Simulation summary

Calculations on rutile RuO2 with DFT-LDA (remark: doubtful: it includes the strain energy of another functional's geometry) yield a formation energy of -1.5 eV per atom. Experimentally, it has a formation enthalpy of -72 kcal/mol (298 K).
With PBE+D3(BJ), we obtain for MgGeO3 (Cm, no. 8) (remark: doubtful: it includes the strain energy of another functional's geometry) a formation energy of -2.0 eV per atom. Experiment gives MgGeO3 (phase not stated) a formation enthalpy of -1208.3 kJ/mol (298 K).